Computed values

Formula, Space group, Case, Method, Remark, Surface energy [J/m2]
NbW3, Immm, (010) surface, DFT (r2SCAN), -, 3.2
Ti₄O₃N, "Pm3̄m, no. 221", (310) surface plane, DFT (r2SCAN), perhaps lowered by a distortion, 1.4
sodium niobium telluride (NaNbTe₂), "P6₃/mmc, no. 194", (101̄0) surface plane, DFT (r2SCAN), -, 0.5
sodium molybdenum oxide (Na₂Mo₂O₇), "C2/m, no. 12", (010) surface plane, DFT (r2SCAN), -, 0.3
sodium platinum antimonide (Na₂Pt₃Sb), "P6₃/mmc, no. 194", (0001) surface plane, DFT (r2SCAN), -, 0.7
Sc₃B₃N, "C2/m, no. 12", (021) surface plane, DFT (PBEsol), -, 2.4
Sc4ZrP5, P63/mmc, (10-11) surface, DFT (r2SCAN), -, 2.2
Tl₃AsTe₃, "P2₁3, no. 198", (310) surface plane, r2SCAN+rVV10, perhaps lowered by a distortion, 0.3